Computed values

Formula & Space group & Method & Remark & Result \\
\hline
Hf2Pd2AlSb & I-42d, tetragonal & r2SCAN & - & calculated lowest direct energy gap with spin–orbit effects 0.58 eV \\
C18H14N4OS & P2_1, monoclinic & r2SCAN+rVV10 shifted to the HSE06 gap & - & principal index of refraction at λ = 589 nm with vibration direction 4° from c 1.81; index of refraction for b-polarized light (589 nm) 1.99; index of refraction at 589 nm approximately perpendicular to the bc-plane 2.11 \\
Tm(OH)2Br & P21/m & r2SCAN+rVV10 & 4f levels left out & E_hull 0.0 meV/atom; density ρ 6.48 g/cm^3 \\
InGeS3 & P-31m & r2SCAN+rVV10 & - & absolute value of eQV_zz/h at the germanium nucleus 35.9 MHz; Ge NQR frequency ν_NQR (highest line) 5.99 MHz; EFG tensor eigenvalue Vzz for S 10.8 ×10²¹ V/m²; S quadrupolar asymmetry parameter ηQ 0.03; absolute value of eQV_zz/h at the sulfur nucleus 18.1 MHz; S NQR frequency ν_NQR (highest line) 9.06 MHz \\
LaTe2S & Cmcm, orthorhombic & r2SCAN+rVV10 & - & shear modulus 27.5 GPa; elastic modulus 69.3 GPa; ν 0.26; density ρ 6.17 g/cm^3; bulk modulus 42.2 GPa; universal anisotropy 2.1 \\
SrMg5Br12 & C2/m, monoclinic & r2SCAN+rVV10 & - & enthalpy of formation -1.8 eV atom⁻¹ \\
C15H12S4 & P2_12_12, orthorhombic & r2SCAN+rVV10 & - & mean net atomic charge of C from Bader analysis -0.11 e; mean net atomic charge of H from Bader analysis 0.08 e; mean net atomic charge of S from Bader analysis 0.18 e \\
Mn3Cr3Sn2O16 & Cm, monoclinic & r2SCAN+U & - & V/N 11 Å³ per atom \\